DFT results

Compound & Space group & Method & Volume [Å³/atom] \\
\hline
Al3 As4 Cd4 Ga1 O4 & P1 & r2SCAN & 18.9 \\